{"compound": "O adlayer on a monolayer Ti film on V(110) under an imposed strain of +4%", "method": "BEEF-vdW (VASP, free layers: 2, k points: 12, layers: 4)", "adsorption energy E_ads of O at 1/4 monolayer [eV]": -5.47, "Φ(1/4 ML) − Φ(clean) [eV]": -0.11}
{"compound": "phosphorus replacing silicon at site 2 (surrounded by 3 Ge and 1 Si) in atomic layer 4 of sample 4 of an amorphous Ti0.50(Si,Ge)0.50 contact on Si0.5Ge0.5", "method": "a tunnelling model on r²SCAN (VASP, relaxed)", "log10 of the specific contact resistivity in Ω·cm²": -9.40}
{"compound": "Si hopping along Si⁴⁺-NH(for O)-Si⁴⁺ in amorphous SiO2, model G (across 21: Si-O-Si 130°)", "method": "PET-MAD (a learned potential)", "reaction energy of the hop [eV]": -0.655, "migration energy [eV]": 0.883}
{"compound": "In for Si in plane 2 (site 4, with 3 Ti and 2 Si as neighbours) at a contact of amorphous Ti0.50Si0.50 on Si, sample 11", "method": "a tunnelling model on r²SCAN (VASP, relaxed, spin orbit: False)", "log10 of the specific contact resistivity in Ω·cm²": -8.80}
{"compound": "oxygen adsorbed on Re(0001) after dosing 3 L O2 at 350 K", "method": "kinetic Monte Carlo on PET-MAD (a learned potential)", "surface coverage of O atoms [ML]": 0.55}
{"compound": "Σ3 twist (110) grain boundary in Mo with S for its tight atom, in a 2-fold cell", "method": "PET-MAD (a learned potential)", "grain boundary segregation energy per defect [eV]": -0.795, "grain boundary excess energy [J/m2]": 0.35, "grain boundary excess volume [angstrom]": 0.354}
{"compound": "oxygen on a monolayer of Pd on Ru(0001), after 100 L of O2 at 300 K", "method": "PET-MAD (a learned potential)", "adsorption energy of the last O atoms added [eV]": -1.04, "⟨E_ads(O)⟩ [eV]": -1.34}
{"compound": "Σ5(310) Mo GB interstitially co-doped with O at position 1 and C at position 2", "method": "r²SCAN (our DFT code, on a learned potential's structure)", "specific grain boundary resistance [fΩ m²]": 1.693}
{"compound": "O–Si(IV)–O pathway for silicon migration at the interface of SiO2 with (110)-oriented silicon (model B, around site 9, 130° and 122° Si–O–Si angles)", "method": "r²SCAN (VASP, relaxed)", "form. energy w.r.t. the atom in c-Si [eV]": 3.89, "reaction energy of the hop [eV]": -1.54}
{"compound": "chemisorbed O on 1 ML Rh/Ir(111) after dosing 3 L of O2 at 400 K", "method": "PET-MAD (a learned potential)", "adsorption energy of the last O atoms added [eV]": -2.49, "⟨E_ads(O)⟩ [eV]": -2.64}
{"compound": "substitutional C on Si site 1 (1 Ti and 4 Si neighbours) in plane 1 of the a-Ti0.50Si0.50/Si contact (wide sample 10)", "method": "r²SCAN (VASP, relaxed, cutoff ev: 520, force limit: 0.015)", "dopant segregation energy referenced to the bulk [eV]": -0.403, "ΔΦBn [eV]": 0.0218, "dopant-induced volume change [Å³]": -11.4}
{"compound": "wide sample 3 of the a-Ti0.50(Si,Ge)0.50/Si0.5Ge0.5 contact stack with As in place of Si in the film (site 7, coordination shell of 7 Ti, 2 Ge and 1 Si)", "method": "r2SCAN", "dopant-induced volume change [Å³]": 5.47, "residual ΔE after dopant removal [eV]": 0.0010, "residual volume change after dopant removal (absolute value) [Å³]": 0.063}
{"compound": "S hopping along Si⁴⁺-NH(for O)-Si⁴⁺ in amorphous SiO2, model A (across 31: Si-O-Si 142°)", "method": "PET-MAD (a learned potential)", "form. energy w.r.t. the atom in c-Si [eV]": 1.05, "reaction energy of the hop [eV]": -0.0943}
{"compound": "P hopping along Si²⁺-O-Si³⁺ at a thick Si(001)/SiO2 interface, model D (across 23: Si-O-Si 155°) at +0.5% strain", "method": "PET-MAD (a learned potential)", "form. energy w.r.t. the atom in c-Si [eV]": 3.44, "reaction energy of the hop [eV]": -0.217}
{"compound": "O* on the Ir(111)-supported Pd monolayer", "method": "the mean of r²SCAN and BEEF-vdW", "adsorption energy E_ads of O at 1/4 monolayer [eV]": -1.03, "oxygen adsorption energy for the coverage step from 1/4 to 1/2 ML [eV]": -0.335, "Φ(1/4 ML) − Φ(clean) [eV]": 0.84, "vertical vibrational frequency of oxygen at a coverage of 1/4 monolayer [cm-1]": 460, "ΔE_swap of the top two layers with O adsorbed [eV atom⁻¹]": 0.035}
{"compound": "As hopping along O-Si⁴⁺-O at a Si(111)/SiO2 interface, model A (around 8: Si-O-Si 131° and 117°)", "method": "r²SCAN (VASP, on a learned potential's structure)", "form. energy w.r.t. the atom in c-Si [eV]": 3.77, "reaction energy of the hop [eV]": -0.588}
{"compound": "C-decorated (10-14) grain boundary of Ru (interstitial site no. 1)", "method": "r²SCAN (CP2K, on a learned potential's structure)", "specific grain boundary resistance [fΩ m²]": 0.6706}
{"compound": "S-doped Cu Σ17(530) grain boundary (dopants at both the spacious and the tight substitutional site)", "method": "LDA (CP2K, unrelaxed, minimal basis)", "specific grain boundary resistance [fΩ m²]": 0.7718}
{"compound": "Al diffusion step along Si⁰–Si²⁺–O for entry 66 of Si(110)–SiO2 interface model A (Si–Si separation of 2.34 Å, Si–O–Si angle of 151 degrees)", "method": "PET-MAD (a learned potential)", "form. energy w.r.t. the atom in c-Si [eV]": 1.51, "migration energy [eV]": 0.92}
{"compound": "atomic oxygen on the Rh monolayer supported on Ir/Ag(111) at a strain of +2%", "method": "PET-MAD (a learned potential)", "adsorption energy E_ads of O at 1/4 monolayer [eV]": -3.36, "oxygen adsorption energy for the coverage step from 1/4 to 1/2 ML [eV]": -3.00, "adsorption energy E_ads of the O added between 1/2 and 1 ML [eV]": -2.38, "vertical vibrational frequency of oxygen at a coverage of 1/4 monolayer [cm-1]": 389}
{"compound": "Σ5(310) grain boundary in Mo with C at interstitial site 1 (2-fold supercell)", "method": "PET-MAD (a learned potential)", "grain boundary segregation energy per defect [eV]": -2.30, "grain boundary excess energy [J/m2]": 0.471, "grain boundary excess volume [angstrom]": 0.315}
{"compound": "Pb hopping along O-Si⁴⁺-O at a Si(110)/SiO2 interface, model A (around 28: Si-O-Si 143° and 150°) at -0.1% strain", "method": "PET-MAD (a learned potential)", "form. energy w.r.t. the atom in c-Si [eV]": 1.86, "reaction energy of the hop [eV]": 1.41}
{"compound": "a (10-13) grain boundary in Ru with S for its roomy atom and S for its tight atom", "method": "PET-MAD (a learned potential, grain ang: 16)", "grain boundary segregation energy per defect [eV]": -0.7, "grain boundary excess volume [angstrom]": 1.09}
{"compound": "oxygen on Ir(111), after 30 L of O2 at 400 K", "method": "PET-MAD (a learned potential)", "adsorption energy of the last O atoms added [eV]": -2.13, "⟨E_ads(O)⟩ [eV]": -2.44}